bare rutile TiO2(110), ordered monolayer of the phosphonic acid C8H19O3P (R-PO(OH)2 → RPO3H* + H*, R = octyl, H* on a surface anion), 2.61 molecules per nm², 1 per cell by optB88-vdW on rev-vdW-DF2 geometries (remark: not checked against measurements; sensitive to the slab's thickness) => reaction energy per molecule (from the uncoated surface and the gas, negative if favourable) -3.55 eV
bare α-Al2O3(0001), ordered monolayer of the carboxylic acid C13H10O2 (R-COOH → RCOO* + H*, R = biphenyl-4-yl, H* on a surface anion), 5.11 molecules per nm², 2 per cell by rev-vdW-DF2 (remark: not checked against measurements) => reaction energy per molecule (from the uncoated surface and the gas, negative if favourable) -2.81 eV, reaction energy per area (from the uncoated surface and the gas, negative if favourable) -14.4 eV/nm²
pristine (111) facet of Pt, ordered monolayer of the thiol C18H38S (R-SH → RS* + ½ H2, R = octadecyl), 3.75 molecules per nm², 1 per cell by r2SCAN+rVV10 on rev-vdW-DF2 geometries (remark: not checked against measurements) => reaction energy per molecule (from the uncoated surface and the gas, negative if favourable) -3.27 eV, work function of the uncoated surface 5.82 eV
(-111) face of bare monoclinic HfO2, ordered monolayer of the sulfonic acid C10H5F17O3S (R-SO3H → RSO3* + H*, R = 1H,1H,2H,2H-perfluorodecyl, H* on a surface anion), 2.29 molecules per nm², 1 per cell by rev-vdW-DF2 (remark: not checked against measurements) => reaction energy per molecule (from the uncoated surface and the gas, negative if favourable) -3.73 eV, reaction energy per area (from the uncoated surface and the gas, negative if favourable) -8.5 eV/nm²
pristine (110) facet of Mo, ordered monolayer of the phosphonic acid C11H25O4P (R-PO(OH)2 → RPO3H* + ½ H2, R = 11-hydroxyundecyl), 3.58 molecules per nm², 1 per cell by r2SCAN+rVV10 on rev-vdW-DF2 geometries (remark: not checked against measurements) => reaction energy per molecule (from the uncoated surface and the gas, negative if favourable) -3.73 eV, work function of the uncoated surface 4.76 eV
pristine (111) facet of Cu, ordered monolayer of the carboxylic acid C5H10O2 (R-COOH → RCOO* + ½ H2, R = butyl), 3.64 molecules per nm², 1 per cell by optB88-vdW on rev-vdW-DF2 geometries (remark: not checked against measurements) => reaction energy per molecule (from the uncoated surface and the gas, negative if favourable) -1.11 eV
clean Cu2O(111), ordered monolayer of the carboxylic acid C12H22O2 (R-COOH → RCOO* + H*, R = undec-10-enyl, H* on a surface anion), 3.23 molecules per nm², 1 per cell by rev-vdW-DF2 (remark: not checked against measurements; a non-stoichiometric surface may be more stable; protons moved, so the layer isn't quite the equation's product; includes a rearrangement of the surface) => reaction energy per molecule (from the uncoated surface and the gas, negative if favourable) -2.29 eV, reaction energy per area (from the uncoated surface and the gas, negative if favourable) -7.4 eV/nm²
pristine (111) facet of Au, ordered monolayer of the carboxylic acid C19H38O2 (R-COOH → RCOO* + ½ H2, R = octadecyl), 5.49 molecules per nm², 2 per cell by rev-vdW-DF2 (remark: not checked against measurements; without the herringbone reconstruction) => reaction energy per molecule (from the uncoated surface and the gas, negative if favourable) -1.25 eV, reaction energy per area (from the uncoated surface and the gas, negative if favourable) -6.8 eV/nm², work function of the uncoated surface 5.47 eV
pristine (110) facet of W, ordered monolayer of the thiol C7H8S (R-SH → RS* + ½ H2, R = benzyl), 4.04 molecules per nm², 2 per cell by BEEF-vdW on rev-vdW-DF2 geometries (remark: not checked against measurements) => reaction energy per molecule (from the uncoated surface and the gas, negative if favourable) -2.41 eV, work function of the uncoated surface 5.07 eV
bare monoclinic WO3(001), ordered monolayer of the phosphonic acid C11H25O4P (R-PO(OH)2 → RPO3H* + H*, R = 11-hydroxyundecyl, H* on a surface anion), 1.84 molecules per nm², 1 per cell by optB88-vdW on rev-vdW-DF2 geometries (remark: not checked against measurements; protons moved, so the layer isn't quite the equation's product) => reaction energy per molecule (from the uncoated surface and the gas, negative if favourable) -3.29 eV
β-phase Si3N4(0001) (areal densities: OH 6.0 nm⁻², NH 6.0 nm⁻²), ordered monolayer of the silanetriol C2H8O3Si (O-H* + R-Si(OH)3 → O-Si(OH)2R* + H2O, R = ethyl), 4 molecules per nm², 2 per cell by optB88-vdW on rev-vdW-DF2 geometries (remark: not checked against measurements; the silanes aren't cross-linked) => reaction energy per molecule (from the uncoated surface and the gas, negative if favourable) -0.83 eV
α-quartz SiO2(0001) with 9.7 geminal silanols per nm², ordered monolayer of the aminosilane C15H35NSi (O-H* + R-SiMe2(NMe2) → O-SiMe2R* + HNMe2, R = undecyl), 1.95 molecules per nm², 2 per cell by optB88-vdW on rev-vdW-DF2 geometries (remark: not checked against measurements) => reaction energy per molecule (from the uncoated surface and the gas, negative if favourable) -1.69 eV
bare TiN(100), ordered monolayer of the phosphonic acid C2H7O3P (R-PO(OH)2 → RPO3H* + ½ H2, R = ethyl), 4.48 molecules per nm², 2 per cell by r2SCAN+rVV10 on rev-vdW-DF2 geometries (remark: not checked against measurements) => reaction energy per molecule (from the uncoated surface and the gas, negative if favourable) -3.51 eV, work function of the uncoated surface 2.78 eV
pristine (110) facet of Ta, ordered monolayer of the carboxylic acid C19H38O2 (R-COOH → RCOO* + ½ H2, R = octadecyl), 5.21 molecules per nm², 2 per cell by optB88-vdW on rev-vdW-DF2 geometries (remark: not checked against measurements; a carboxylate has bent over, and binds through its carbon too) => reaction energy per molecule (from the uncoated surface and the gas, negative if favourable) -4.99 eV
bare Ru(0001), ordered monolayer of the alcohol C18H38O (R-OH → RO* + ½ H2, R = octadecyl), 5.29 molecules per nm², 1 per cell by r2SCAN+rVV10 on rev-vdW-DF2 geometries (remark: not checked against measurements) => reaction energy per molecule (from the uncoated surface and the gas, negative if favourable) -2.17 eV, work function of the uncoated surface 5.16 eV
bare monoclinic ZrO2(-111), ordered monolayer of the carboxylic acid C13H26O2 (R-COOH → RCOO* + H*, R = dodecyl, H* on a surface anion), 4.51 molecules per nm², 2 per cell by BEEF-vdW on rev-vdW-DF2 geometries (remark: not checked against measurements) => reaction energy per molecule (from the uncoated surface and the gas, negative if favourable) -2.13 eV